V2MoB4 (Immm), C substituting for B (9-fold site), 1 in 20; DFT-r2SCAN; substitution energy E_sub: 1.8 eV
Pt3Al (I4/mcm), Mo substituting for Al, 1 in 8; r²SCAN+D3(BJ)-ATM; substitution energy E_sub: 1.9 eV
ordered NbW₀.₂₅Mo₀.₇₅ (P4/mmm), Cr_Mo center (site 1 of 2), 1 in 12; DFT-r2SCAN; substitution energy E_sub: 0.8 eV
NbW₃CN₃ (P6̄m2), Mo_W center, 1 in 9; DFT (LDA) (remark: doubtful: it includes the strain energy of another functional's geometry); substitution energy E_sub: -0.3 eV
ordered Sn₀.₄Si₀.₆ (Cm), In_Sn center (site 1 of 4), 1 in 12; DFT-PBEsol; substitution energy E_sub: 0.3 eV
Ca₂Pd₄ZnGe₃ (P4̄m2), In_Pd center (site 1 of 3), 1 in 16; DFT-r2SCAN; substitution energy E_sub: 1.0 eV
V2Te (P4/nmm), Br substituting for Te, 1 in 8; vdW-DF2; substitution energy E_sub: -0.4 eV
Ta₂MoSe₄Te₂ (P3m1), Sb_Te center (site 2 of 2), 1 in 8; optB88-vdW (remark: doubtful: it includes the strain energy of another functional's geometry); substitution energy E_sub: 1.1 eV
Ti₄InBiN₂ (P6̄m2), P_N center, 1 in 8; DFT-HSE06; substitution energy E_sub: 1.7 eV
Sc₃InO₆ (R3̄), Pb_Sc center (site 1 of 2), 1 in 12; DFT-PBEsol; substitution energy E_sub: 7.8 eV
In₆AlPSb₆ (P1), Cd_In center (site 3 of 3), 1 in 12; MS-B86bl (remark: doubtful: it includes the strain energy of another functional's geometry); substitution energy E_sub: 0.5 eV
Ga₅AlP₆ (Pmm2), Se_P center (site 1 of 4), 1 in 12; DFT-PBEsol; substitution energy E_sub: 0.7 eV
orthorhombic SrSnO3 (Pnma), P substituting for O (5-fold site), 1 in 24; DFT-PBEsol; substitution energy E_sub: 6.9 eV
ordered Sn₀.₅Si₀.₅O₂ (Cmmm), Ge_Si center, 1 in 4; PBEsol+D3 (remark: doubtful: it includes the strain energy of another functional's geometry); substitution energy E_sub: 3.0 eV
YAu₈Al₂ (C2/m), Zr_Y center, 1 in 4; PET-MAD-S 1.6 (machine-learned potential); substitution energy E_sub: 1.3 eV
ordered Cd₀.₅Zn₀.₅S₀.₁₂₅Se₀.₈₇₅ (Pm), Hg_Cd center (site 4 of 4), 1 in 8; PET-OMat-S (machine-learned potential); substitution energy E_sub: 0.9 eV
HgTl₄S₂ (P1̄), As_S center, 1 in 10; DFT-r2SCAN; substitution energy E_sub: 1.9 eV
2Ha-tantalum diselenide, Zr_Ta center, 1 in 8; TM (remark: doubtful: it includes the strain energy of another functional's geometry); substitution energy E_sub: -0.9 eV
CaAgAl₆ (P4/mmm), Pb_Al center (4-fold site), 1 in 24; DFT-PBEsol; substitution energy E_sub: 0.9 eV
CrPd5Te (P4/mmm), I substituting for Te, 1 in 4; DFT-PBEsol (remark: not the ground state); substitution energy E_sub: 1.2 eV
MgPtCuIn (F4̄3m), Pd_Cu center, 1 in 8; MACE-MPA-0 (machine-learned potential); substitution energy E_sub: -1.1 eV
Rh₃Pt₄Pd (C2/m), Ru_Rh center (next to 8 Pt and 4 Rh), 1 in 12; PET-MAD-S 1.6 (machine-learned potential); substitution energy E_sub: 0.2 eV
molybdenum mononitride (P6₃/mmc), Hf_Mo center (site 1 of 2), 1 in 36; DFT-HSE06 (remark: doubtful); substitution energy E_sub: -2.2 eV
MgRh₆Si₄ (P6̄m2), Ge_Si center (9-fold site), 1 in 12; DFT-PBEsol; substitution energy E_sub: 1.0 eV